First-principles data

The band of the scissor of NH2 bonded to Si (4 modes per cell) at the reacting site before the step Ru(chd)(CO)3 → Ru(chd)(CO)2* + CO (chd = 1,3-cyclohexadiene) on β-Si3N4(0001) with 6.0 NH2 and 6.0 NH per nm² (1.5 nm² cell) was studied in r2SCAN+rVV10 (remark: such values missed their lab check in r2SCAN+rVV10), where its harmonic wavenumber (intensity-weighted mean) equals 1531 cm-1 and its harmonic wavenumber with D in place of H equals 1150 cm-1.
The band of the O-H stretch of OH bonded to Ga (one mode per cell) at the reacting site before the step O-H* + O-SiMe2(NMe2)* → (O)2SiMe2* + HNMe2 (earlier: SiMe2(NMe2)2 binds at O-H and loses NMe2 as HNMe2) on a-InGaZnO$_4$ surface at a coverage of 6.9 OH/nm² (in-plane cell area of 1.2 nm²) was studied in GGA-PBEsol (remark: such values missed their lab check in r2SCAN+rVV10; one small patch, and a learned potential made the glass), where its harmonic wavenumber equals 3686 cm-1.
The band of the bend of OH bonded to Mo and Si (one mode per cell) at the reacting site before the step O-H* + O-MoOCl3* → (O)2MoOCl2* + HCl (earlier: MoOCl4 binds at O-H and loses Cl as HCl) on a-SiO$_2$ surface at a coverage of 4.1 OH/nm² (in-plane cell area of 1.5 nm²) was studied in r2SCAN+rVV10 (remark: such values missed their lab check in r2SCAN+rVV10; one small patch, and a learned potential made the glass), where its harmonic wavenumber equals 1223 cm-1.
The complex formed by As-site S and Ga-site Be in zinc blende AsGa in F-43m (charge 0, C3v symmetry, local vibrational mode: the 2nd highest of 2) was studied in r²SCAN, where its harmonic wavenumber equals 363 cm-1 and its harmonic wavenumber (64-site cell, one k-point) equals 351 cm-1.
The band of the antisymmetric Al-O stretch of O bonded to three Al and Hf (mixed with the motion of the slab's own bonds; one mode per cell) at the reacting site after the step O-H* + HfCl4 → O-HfCl3* + HCl on a-Al$_2$O$_3$ surface at a coverage of 7.2 OH/nm² (in-plane cell area of 1.1 nm²) was studied in r2SCAN+rVV10 (remark: such values missed their lab check in r2SCAN+rVV10; one small patch, and a learned potential made the glass; other bonds also changed, which the equation doesn't show; the product may have lower forms), where its harmonic wavenumber equals 762 cm-1 and its harmonic wavenumber with D in place of H equals 767 cm-1.
The band of the in-plane vibration of H bonded to three Rh (the lower in wavenumber of 2 such; one mode per cell) at the reacting site after the step SiH2Cl* → SiH2* + Cl* (earlier: SiH2Cl2 dissociates at its bond to Cl) on Rh(111) (clean) (in-plane cell area of 1.0 nm²) was studied in r2SCAN+rVV10 (remark: such values missed their lab check in r2SCAN+rVV10; the product may have lower forms), where its harmonic wavenumber equals 569 cm-1 and its harmonic wavenumber with D in place of H equals 405 cm-1.
Within rev-vdW-DF2, the band of the symmetric W-C stretch of C bonded to O and three W (one mode per cell) at the reacting site after the step Mo(CO)6 → Mo(CO)5* + CO* on W(110) (clean) (in-plane cell area of 1.1 nm²) (remark: such values missed their lab check in r2SCAN+rVV10; the product may have lower forms) is found to have a harmonic wavenumber of 545 cm-1.
The complex formed by a native C interstitial and Si-site As in 4H-CSi (4H polytype, charge -1, C1 symmetry, local vibrational mode: the 2nd highest of 2) was studied in r²SCAN, where its harmonic wavenumber equals 1018 cm-1, its harmonic wavenumber (¹³C in place of ¹²C at the defect's C) equals 1000 cm-1 and its harmonic wavenumber (¹³C in place of ¹²C at a C 1.45 Å from the defect's C) equals 1006 cm-1.
Within rev-vdW-DF2, the band of the bend of CH bonded to two C and Co (the 5th highest in wavenumber of 6 such; 2 modes per cell) at the reacting site after the step CoCp(CO)2 → Co(C5H5)(CO)* + CO* on Mo(110) (clean) (in-plane cell area of 1.1 nm²) (remark: such values missed their lab check in r2SCAN+rVV10; the product may have lower forms) is found to have a harmonic wavenumber (intensity-weighted mean) of 887 cm-1.
Within r²SCAN, the complex formed by the F interstitial and Ga-site Ca in wurtzite GaN in P6$_3$mc (charge -2, Cs symmetry, local vibrational mode: the 5th highest of 8 found about its light atoms, mostly of atoms other than the defect's F, in a phonon gap) (remark: its lab check passed, but had no case like this; further local modes may be missing) is found to have a harmonic wavenumber of 479 cm-1 and a harmonic wavenumber (¹⁵N in place of ¹⁴N at an N 2.40 Å from the defect's F) of 474 cm-1.
The band of the skeletal bend at N bonded to two C, Hf and Si (mixed with the skeletal bend at Si bonded to two C, N and O; one mode per cell) at the reacting site after the step SiMe2(NMe2)2 → SiMe2(NMe2)* + NMe2* on bare monoclinic HfO2(-111) (1.3 nm² cell) was studied in rev-vdW-DF2 (remark: such values missed their lab check in r2SCAN+rVV10; the product may have lower forms), where its harmonic wavenumber equals 406 cm-1.
Within r²SCAN, the complex formed by the H interstitial and La-site Zr in hexagonal La$_2$O$_3$ (charge 0, C1 but nearly Cs symmetry, local vibrational mode: the 4th highest of 5, mostly of atoms other than the defect's H) (remark: its lab check passed, but had no case like this; the structure may be metastable in r2SCAN) is found to have a harmonic wavenumber of 602 cm-1.
Within GGA-PBEsol, the band of the C-O stretch of CO bonded to Mo (the higher in wavenumber of 2 such; one mode per cell) at the reacting site after the step Mo(CO)6 → Mo(CO)5* + CO* on Cu(111) (clean) (in-plane cell area of 0.9 nm²) (remark: such values missed their lab check in r2SCAN+rVV10; the product may have lower forms) is found to have a harmonic wavenumber of 2070 cm-1.
Within RPBE at r2SCAN's lattice, a native O interstitial in bixbyite In$_2$O$_3$ in Ia-3 (charge -2, C3 symmetry, local vibrational mode: the highest of 3, 2-fold degenerate) (remark: its lab check passed, but had no case like this) is found to have a harmonic wavenumber (80-site cell, one k-point) of 697 cm-1.
The band of the bend of SiH bonded to three Si (4 modes per cell) beside the reacting site before the step Ge2H6(g) → GeH3* + GeH3* (at two bonded surface atoms (bare Si and bare Ge)) on otherwise hydrogen-covered silicon (110) face (in-plane cell area of 1.3 nm²) was studied in r2SCAN+rVV10, where its harmonic wavenumber (intensity-weighted mean) equals 626 cm-1 and its harmonic wavenumber with D in place of H equals 468 cm-1.
The complex formed by substitutional Ga and substitutional C in Ge-I (at the measured lattice, charge -1, C3v symmetry, local vibrational mode: the highest of 2, 2-fold degenerate) was studied in GGA-PBEsol, where its harmonic wavenumber (64-site cell, one k-point) equals 531 cm-1.